DFT results

Within rev-vdW-DF2, an adlayer of iPr-amd on Al/Cu-terminated η2-CuAl(001) (axes b < c < a) (1.48 nm² cell, iPr-amd: N,N'-diisopropylacetamidinate) is found to have a work function of the adsorbate-covered surface at 0.7 per nm² of 3.31 eV, a mean Bader charge per adsorbate at 0.7 per nm² of -1.00 e, a work function of the adsorbate-covered surface at 1.4 per nm² of 2.84 eV, a mean Bader charge per adsorbate at 1.4 per nm² of -1.02 e, a work function of the adsorbate-covered surface at 2.0 per nm² of 2.52 eV and a mean Bader charge per adsorbate at 2.0 per nm² of -1.03 e.
Within RPBE on rescaled r²SCAN geometries, a free-standing 3.08 nm thick (111) film of Rh (Fm-3m) (14 atomic layers, with 8 O atoms/nm² adsorbed in an ordered layer on the top face) (remark: this method missed its lab check on elements' work functions) is found to have an electron work function W, mean of the top and bottom sides of 5.44 eV.
A freestanding 0.38-nm-thick (101)-oriented thin film of W<sub>2</sub>N (I4<sub>1</sub>/amd, #141) (6 atomic layers, both faces W-terminated and cut 0.94 Å above the next N/W layer) was studied in r2SCAN meta-GGA (remark: this method missed its lab check on elements' work functions), where its work function equals 4.26 eV.
Within PBEsol on rescaled r²SCAN geometries, a freestanding 2.14-nm-thick (001)-oriented thin film of Ru<sub>2</sub>Al<sub>3</sub> (I4/mmm, #139) (15 atomic layers, both faces Al-terminated and cut 1.26 Å above the next Ru layer) (remark: this method missed its lab check on elements' work functions) is found to have a work function of 3.35 eV.
An unsupported Ø 0.64 nm nanowire with [110] axial orientation, made of ScAl (Pm-3m, #221) (8 atoms per repeat, as Al4Sc4) was studied in RPBE on rescaled r²SCAN geometries (remark: this method missed its lab check on elements' work functions), where its work function equals 3.13 eV.
Within rev-vdW-DF2, an adlayer of Al(CH3) on Al-terminated D023-ZrAl3(110) (1.47 nm² cell) is found to have a work function of the adsorbate-covered surface at 8.2 per nm² of 4.52 eV, a mean Bader charge per adsorbate at 8.2 per nm² of 0.04 e, a work function of the adsorbate-covered surface at 9.5 per nm² of 4.30 eV, a work function of the adsorbate-covered surface at 10.2 per nm² of 4.40 eV and a work function of the adsorbate-covered surface at 10.9 per nm² of 4.10 eV.
Within r²SCAN+rVV10, Ru(10-10) slab, initially bare, with N surface coverage of 4.4 atoms per square nanometre (0.92 nm² cell) (remark: r2SCAN+rVV10's magnetism here may be an artefact; this method missed its lab check on level shifts) is found to have a work function of 5.46 eV and a ΔΦ relative to the unmodified surface of 0.59 eV.
Within rev-vdW-DF2, atomic F overlayer on θ-CuAl<sub>2</sub>(101), Al/Cu-terminated (1.41 nm² cell) (remark: the surface itself rearranges; at best metastable in rev-vdW-DF2; may be far too high, as forms that rebuild the surface were set aside) is found to have a work function of the adsorbate-covered surface at 12.8 per nm² of 5.85 eV and a mean Bader charge per adsorbate at 12.8 per nm² of -0.91 e.
Within PBEsol on rescaled r²SCAN geometries, a free-standing 1.7 nm thick (100) film of AuAl2 (Fm-3m) (11 atomic layers, both faces Al-terminated) (remark: this method missed its lab check on elements' work functions) is found to have a work function of 4.39 eV.
Within RPBE on rescaled r²SCAN geometries, a free-standing 2.2 nm thick (0001) film of NbSi2 (P6222) (10 atomic layers) (remark: this method missed its lab check on elements' work functions) is found to have a work function of 3.93 eV.
Within r2SCAN meta-GGA, a free-standing 1.01 nm thick (110) film of Nb3Al (Pm-3n) (11 atomic layers, both faces Nb-terminated and cut 0.92 Å above the next Al layer) (remark: this method missed its lab check on elements' work functions; magnetic here, unlike the bulk, perhaps spuriously) is found to have a work function of 3.50 eV.
Within rev-vdW-DF2//r²SCAN+rVV10, Pd(111) slab, initially bare, with F surface coverage of 11.4 atoms per square nanometre (0.79 nm² cell) (remark: a rebuilt layer, which a real surface needn't reach; its electronic state is in doubt; r2SCAN+rVV10 missed its lab check on level shifts; r2SCAN+rVV10's magnetism here may be an artefact) is found to have a work function of 6.78 eV and a ΔΦ relative to the unmodified surface of 1.28 eV.
initially bare W(100), after adsorbing 2.5 F per nm² (0.80 nm² cell) was studied in r²SCAN+rVV10 (remark: r2SCAN+rVV10's magnetism here may be an artefact; this method missed its lab check on level shifts), where its work function equals 4.84 eV and its ΔΦ relative to the unmodified surface equals 0.41 eV.
Within RPBE//r²SCAN+rVV10, initially bare Ta(110), after adsorbing 13.0 Cl per nm² (0.92 nm² cell) (remark: r2SCAN+rVV10 missed its lab check on level shifts) is found to have a work function of 3.67 eV and a ΔΦ relative to the unmodified surface of -0.96 eV.